DFT results

compound & symmetry & system & method & remark & result \\
\hline
niobium gallium carbide MAX phase & P6$_{3}$/mmc, no. 194 & neutral gallium self-interstitial ($\mathrm{Ga_{i}}$), supercell of 32 atoms & DFT-PBEsol & - & density of states within about 0.4 eV of the Fermi energy 0.397 states/eV per atom \\
magnesium germanium nitride & P3m1, no. 156 & (11$\bar{2}$0) face, 6.4 Å thin film & DFT-PBEsol & - & ionization potential 5.1 eV \\
cobalt & - & (110)-oriented film, ca. 9 Å thick & DFT-PBE & - & density of states within about 0.2 eV of the Fermi energy 1.107 states/eV per atom; spin polarisation near the Fermi level -73.25 %; highest spin moment of any atom 1.843 μ_B \\
ordered Ge$_{1.5}$Sn$_{1.5}$P$_{3}$N & P$\bar{6}$, no. 174 & - & PET-MAD-S 1.6 (machine-learned potential) & doubtful: the cell and its end members may not have kept one structure & energy of mixing ΔE$_{mix}$ (reference states: Ge$_{3}$Sn$_{3}$N$_{8}$ and Ge$_{3}$Sn$_{3}$P$_{8}$, both in space group P$\bar{6}$) -18.91 meV atom⁻¹ \\
ordered Mg$_{0.25}$Zn$_{0.75}$O & R3m, no. 160 & neutral zinc self-interstitial ($\mathrm{Zn_{i}}$), supercell of 32 atoms & DFT-PBE & - & maximum atomic displacement in the host lattice 0.200 Å \\
SnGeSiN$_{4}$ & P2$_{1}$/m, no. 11 & (010) face, 4.7 Å thin film & r²SCAN+D3(BJ) & - & calculated bandgap 0.3 eV \\
lithium iron arsenide & P4/nmm, no. 129 & (100) face, 5.7 Å thin film & DFT-PBE & - & specific surface energy 1.1 J m-2 \\
ruthenium & - & (0001)-oriented film, thickness ≈ 11 Å, Pt substituted for the outermost Ru & r²SCAN+rVV10 & - & density of states within about 0.2 eV of the Fermi energy 0.812 states/eV per atom \\
cubic dititanium carbide & - & neutral carbon self-interstitial ($\mathrm{C_{i}}$), carbon-rich, 24 atoms/cell & DFT-PBEsol & - & E$_{f}$ -1.9 eV \\
HfSnO$_{4}$ & I4$_{1}$/amd, no. 141 & - & DFT-PBE & - & formation energy -2.3 eV/atom \\
CrTaSe4 & Pmn21 & sheet, 2 layers & rev-vdW-DF2 & - & electron work function 5.3 eV \\
SnPtS4 & C2/m & - & PET-OMat-S+D3(BJ) (machine-learned potential) & - & formation energy -0.5 eV/atom \\
MgIrAl$_{2}$ & Fm$\bar{3}$m, no. 225 & - & DFT-PBEsol & - & density of states within about 0.4 eV of the Fermi energy 0.242 states/eV per atom \\
Bi$_{2}$Sb$_{4}$Se$_{6}$Te$_{3}$ & C2/m, no. 12 & 2D sheet, layer number N = 1 & r²SCAN+D4 & - & ionization potential 5.6 eV \\
BeZn2SSe2 & P3m1 & (11-20) surface, 5.7 Å film & DFT-r2SCAN & - & ionization potential 6.2 eV \\
WTe2 & - & neutral Te vacancy in a sheet, 36-atom cell & DFT-PBEsol & doubtful & electron affinity (EA) 3.8 eV \\